DFT results

| Compound | Case | Functional | Remark | Result |
|---|---|---|---|---|
| pristine CoSi2(111) terminated by a complete Si–Co–Si triple layer | surface Co atom (bonded to 7 Si, and to Cl of the adsorbate; 0.5 Å below the adsorbate-free surface's top heavy atom) beside reacted HfCl4 (split into Cl3Hf (on Co and Si) and Cl (on Co and Si)), surface concentration Γ = 0.91 nm⁻² | PBEsol ΔSCF on r2SCAN+rVV10 geometries | its lab check passed, but had no case like this; other products may be lower | core-level Co 2p3/2 binding-energy shift (relative to the substrate's own line) -0.26 eV |
| bare Co(0001) surface | surface Co atom (bonded to H and 9 Co; level with the adsorbate-free surface's top heavy atom; one of 4 alike) beside reacted SiH3(NiPr2) (split into C6H15NSi (on Co) and 2 × H (on Co)), surface concentration Γ = 1.19 nm⁻² | r2SCAN ΔSCF on r2SCAN+rVV10 geometries | its lab check passed, but had no case like this; other products may be lower; about the mean of a spin-split line | core-level Co 2p3/2 binding-energy shift (relative to the substrate's own line) -0.03 eV; initial-state part of the Co 2p3/2 shift (relative to the substrate's own line) -0.05 eV; final-state (screening) part of the Co 2p3/2 shift (relative to the substrate's own line) 0.02 eV |
| amorphous Al2O3 bearing 7.2 OH groups per square nanometer | Co atom (bonded to 7 C) of intact adsorbed CoCp(CO)2, surface concentration Γ = 0.90 nm⁻² | r2SCAN ΔSCF on r2SCAN+rVV10 geometries | not checked against measurements; one small patch, and a learned potential made the glass; the surface is metastable, as it has a lower form; less sure for a transition metal in a compound | core-level Co 2p3/2 binding-energy shift (relative to Co bonded to 7 C in gaseous CoCp(CO)2) 0.14 eV; initial-state part of the Co 2p3/2 shift (relative to Co bonded to 7 C in gaseous CoCp(CO)2) 0.96 eV; final-state (screening) part of the Co 2p3/2 shift (relative to Co bonded to 7 C in gaseous CoCp(CO)2) -0.82 eV |
| bare C54-TiSi2(001) | Co atom (bonded to 7 C, and to Si and Ti of the surface) of intact adsorbed CoCp(CO)2, coverage 0.64 per nm² | RPBE ΔSCF on r2SCAN+rVV10 geometries | not checked against measurements; the thin slab distorts; the surface is metastable, as it has a lower form; at best metastable, as a reacted form is lower; a bond of the surface opens; less sure for a transition metal in a compound | core-level Co 2p3/2 binding-energy shift (relative to Co bonded to 7 C in gaseous CoCp(CO)2, after adding the adsorbate-free surface's work function) -3.28 eV |
| bare amorphous InGaZnO4 substrate | Co atom (bonded to 7 C, and to Ga of the surface) of intact adsorbed CoCp(CO)2, surface concentration Γ = 0.86 nm⁻² | r2SCAN ΔSCF on r2SCAN+rVV10 geometries | not checked against measurements; one small patch, and a learned potential made the glass; a bond of the surface opens; less sure for a transition metal in a compound | core-level Co 2p3/2 binding-energy shift (relative to Co bonded to 7 C in gaseous CoCp(CO)2) 0.02 eV; initial-state part of the Co 2p3/2 shift (relative to Co bonded to 7 C in gaseous CoCp(CO)2) 1.40 eV; final-state (screening) part of the Co 2p3/2 shift (relative to Co bonded to 7 C in gaseous CoCp(CO)2) -1.38 eV |